Computed values

Within HSE, a Si dangling bond backed by two Si and one Ge near the interface of the HfO2/SiO2 stack on Si0.75Ge0.25(001) strained to Si (0.4 Å into the Si0.75Ge0.25 from interface 1, the upper (001) face of Si0.75Ge0.25 against SiO2, total charge 0, reaction: Si-H + HF → Si-F + H2) (remark: one path at one site in one model; not checked against measurements) is found to have a ΔE_TS relative to a lone neutral passivated DB and HF gas of 1.49 eV, a final-state energy relative to the isolated neutral passivated site and gas-phase HF of -1.03 eV and a ΔE_rxn (separated reactants → separated products) of -0.81 eV. an As atom with a dangling bond and two back bonds to Ga near the boundary between Al2O3 and As-terminated (001) GaAs (0.7 Å into the GaAs from interface 1, the upper As-terminated (001) face of GaAs against Al2O3, total charge 0, reaction: among the atoms of As-H + HF, a step that breaks As-H and F-H and forms As-As and H-H) was studied in RPBE (remark: one path at one site in one model; a more direct path may be much lower; a doubtful saddle; no saddle lies above both ends; not checked against measurements), where its ΔE_TS relative to a lone neutral passivated DB and HF gas equals 0.43 eV.